Simulation summary

formula, case, theory, remark, "change in enthalpy on reaction, ΔH, at 298 K [eV]"
reaction Ru(cod)(CO)3(g) + 19 H2O(g) → Ru(s) + 11 CO2(g) + 25 H2(g), "cod: 1,5-cyclooctadiene", ωB97M-V with measured sublimation enthalpies, this method missed its lab check, 6.76
the reaction Cu(hfac)2(g) + 4 AlH3(N(CH3)3)(g) → CuAl2(s) + 2 AlH2(hfac)(g) + 4 N(CH3)3(g) + 4 H2(g), hfac: hexafluoroacetylacetonate, ωB97M(2) with measured sublimation enthalpies and rev-vdW-DF2's formation energy of the solid, the same calculation in ωB97M-V missed its lab check, -2.90
reaction Rh(MeCp)(chd)(g) + 6 (CH3)2NNH2(g) → Rh(s) + C6H6(g) + 6 CH3NCH2(g) + 6 HCN(g) + 21/2 H2(g), "chd: 1,3-cyclohexadiene", ωB97M(2) with measured sublimation enthalpies, the same calculation in ωB97M-V missed its lab check, 7.75
reaction 3/2 [RhCl3]2(g) + 17/2 SiH3N(CH3)2(g) → Rh3Si4(s) + 17/2 HN(CH3)2(g) + 9/2 SiCl2(g) + 17/2 H2(g), -, ωB97M-V with measured sublimation enthalpies and rev-vdW-DF2's formation energy of the solid, this method missed its lab check, -10.98
MoSi₂(s) growth from the gas-phase reactants Mo(PF₃)₆ + 2 SiHCl₃ + 2 H₂ with 6 PF₃ and 6 HCl as gaseous by-products, -, ωB97M(2) with measured sublimation enthalpies and rev-vdW-DF2's formation energy of the solid, the same calculation in ωB97M-V missed its lab check, 5.99
the reaction MoO2Br2(g) + H2(g) → Mo(s) + O2(g) + 2 HBr(g), -, ωB97M-V with measured sublimation enthalpies, this method missed its lab check, 3.82
reaction Ir(C2H4)2Cp(g) + 5/2 CH3CH(CH3)OH(g) → Ir(s) + 5/2 CH3C(CH3)O(g) + 9/2 C2H4(g), -, ωB97M-V with measured sublimation enthalpies, this method missed its lab check, 1.53
reaction Ni(EtCp)2(g) + 6 Al(CH3)2Cl(g) → NiAl3(s) + 3 Al(CH3)Cl2(g) + 23/7 cyclo[C(CHCH3)CHCHCHCH](g) + 131/14 H2(g), -, ωB97M(2) with measured sublimation enthalpies and rev-vdW-DF2's formation energy of the solid, the same calculation in ωB97M-V missed its lab check, 6.04
reaction 3 Ir(CH2CHCH2)(CO)3(g) + 10 SiH3Cl(g) → Ir3Si5(s) + 3 CH3CHCH2(g) + 5 SiCl2(g) + 9 CO(g) + 27/2 H2(g), -, ωB97M(2) with measured sublimation enthalpies and rev-vdW-DF2's formation energy of the solid, the same calculation in ωB97M-V missed its lab check, 5.71
reaction PtCl2(CO)2(g) + 2/3 Si3H8(g) → PtSi(s) + SiCl2(g) + 2 CO(g) + 8/3 H2(g), -, ωB97M-V with measured sublimation enthalpies and rev-vdW-DF2's formation energy of the solid, this method missed its lab check, -1.92
1:1 reaction of gaseous Ni(CH₂CHCH₂)₂ and Si₂H₆ yielding solid NiSi₂ plus 3 C₂H₂ and 5 H₂ in the gas phase, -, ωB97M(2) with measured sublimation enthalpies and rev-vdW-DF2's formation energy of the solid, the same calculation in ωB97M-V missed its lab check, 4.82
reaction Ru(EtCp)2(g) + SiH3CH3(g) → RuSi(s) + 2 cyclo[C(CHCH3)CHCHCHCH](g) + 1/7 cyclo[C(CCH2)CHCHCHCH](g) + 25/7 H2(g), -, ωB97M-V with measured sublimation enthalpies and rev-vdW-DF2's formation energy of the solid, this method missed its lab check, 2.36
reaction 2 Ni(tmeda)Cl2(g) + 8 SiHCl3(g) → Ni2Si(s) + 2 tmeda(g) + 7 SiCl4(g) + 4 H2(g), tmeda: tetramethylethylenediamine, CCSD(T) with measured sublimation enthalpies and rev-vdW-DF2's formation energy of the solid, -, -1.77
reaction Ti(N(CH3)2)4(g) + 2 Al(CH3)2Cl(g) → TiAl(s) + Al(CH3)Cl2(g) + 1/2 HN(CH3)2(g) + 7/2 CH3NCH2(g) + 3 CH4(g), -, CCSD(T) with measured sublimation enthalpies and rev-vdW-DF2's formation energy of the solid, -, 3.05
reaction 3 Mo(CO)6(g) + 1/2 Si2H6(g) → Mo3Si(s) + 18 CO(g) + 3/2 H2(g), -, ωB97M-V with measured sublimation enthalpies and rev-vdW-DF2's formation energy of the solid, this method missed its lab check, 4.97
reaction W((CH3)3CN)2(N(CH3)2)2(g) + 4 SiH3Cl(g) → WSi2(s) + 2 CH3C(CH2)CH3(g) + 2 CH3NCH2(g) + 2 SiCl2(g) + 5 H2(g) + 2 NH3(g), -, ωB97M(2) with measured sublimation enthalpies and rev-vdW-DF2's formation energy of the solid, the same calculation in ωB97M-V missed its lab check, 4.36
reaction Rh(C2H4)2Cp(g) + 2 Al(CH3)3(g) → RhAl(s) + AlCp(g) + 3/2 CH2CHCCH(g) + 2 C2H4(g) + 6 H2(g), -, CCSD(T) with measured sublimation enthalpies and rev-vdW-DF2's formation energy of the solid, -, 4.54
the reaction NbCl5(g) + 13/8 Si2H6(g) → NbSi2(s) + 5/4 SiCl4(g) + 39/8 H2(g), -, ωB97M(2) with measured sublimation enthalpies and rev-vdW-DF2's formation energy of the solid, the same calculation in ωB97M-V missed its lab check, -3.71
the reaction Ir(acac)3(g) + AlH3(N(CH3)3)(g) → IrAl(s) + 6 C2H4(g) + 3 HCHO(g) + HCN(g) + 2 CO(g) + H2O(g), acac: acetylacetonate, ωB97M(2) with measured sublimation enthalpies and rev-vdW-DF2's formation energy of the solid, the same calculation in ωB97M-V missed its lab check, 6.95
reaction 2 PtF6(g) + SiH2I2(g) → Pt2Si(s) + 6 F2(g) + H2(g) + I2(g), -, ωB97M-V with measured sublimation enthalpies and rev-vdW-DF2's formation energy of the solid, this method missed its lab check, 10.53
"gas-to-solid reaction forming one TiSi₂(s) from TiCl₄(g) and 4 SiH₂I₂(g), with 2 SiCl₂(g) and 8 HI(g) as by-products", -, ωB97M(2) with measured sublimation enthalpies and rev-vdW-DF2's formation energy of the solid, the same calculation in ωB97M-V missed its lab check, 7.20
reaction CoH(PF3)4(g) + Al(CH3)3(g) → CoAl(s) + 4 PF3(g) + C2H6(g) + CH4(g), -, ωB97M-V with measured sublimation enthalpies and rev-vdW-DF2's formation energy of the solid, this method missed its lab check, -1.38
reaction 2 RuCl4(g) + 7/2 Si2H6(g) → Ru2Si3(s) + 4 SiCl2(g) + 21/2 H2(g), -, ωB97M-V with measured sublimation enthalpies and rev-vdW-DF2's formation energy of the solid, this method missed its lab check, -10.71
reaction Ru(C6H6)(chd)(g) + 6 AlH3(N(CH3)3)(g) → RuAl6(s) + 2 C6H6(g) + 6 N(CH3)3(g) + 10 H2(g), "chd: 1,3-cyclohexadiene", ωB97M-V with measured sublimation enthalpies and rev-vdW-DF2's formation energy of the solid, this method missed its lab check, -2.57
reaction Ti(CH3CH(CH3)O)4(g) + 3 Al(CH3CH(CH2)CH3)3(g) → Al3Ti(s) + 9 CH3C(CH2)CH3(g) + 4 CH3C(CH3)O(g) + 13/2 H2(g), -, ωB97M(2) with measured sublimation enthalpies and rev-vdW-DF2's formation energy of the solid, the same calculation in ωB97M-V missed its lab check, 11.01
reaction Ta(CH3O)5(g) + 4 [AlCl3]2(g) + 7 H2(g) → Al3Ta(s) + 5 Al(CH3O)Cl2(g) + 14 HCl(g), -, ωB97M-V with measured sublimation enthalpies and rev-vdW-DF2's formation energy of the solid, this method missed its lab check, 17.97
reaction Ni(tmeda)Cl2(g) + 5/2 AlH(CH3)2(g) → NiAl(s) + 5/6 Al(CH3)3(g) + 2/3 AlCl3(g) + tmeda(g) + 5/2 CH4(g), tmeda: tetramethylethylenediamine, ωB97M(2) with measured sublimation enthalpies and rev-vdW-DF2's formation energy of the solid, the same calculation in ωB97M-V missed its lab check, -4.41
reaction NiCp2(g) + SiH3CH3(g) → NiSi(s) + 2 CpH(g) + 1/2 C2H4(g) + H2(g), -, ωB97M(2) with measured sublimation enthalpies and rev-vdW-DF2's formation energy of the solid, the same calculation in ωB97M-V missed its lab check, -0.12
reaction Ta(N(CH3)2)5(g) + 2 SiHCl3(g) → TaSi2(s) + 5 HCN(g) + 1/2 H2(g) + 5 CH4(g) + 6 HCl(g), -, ωB97M(2) with measured sublimation enthalpies and rev-vdW-DF2's formation energy of the solid, the same calculation in ωB97M-V missed its lab check, 8.47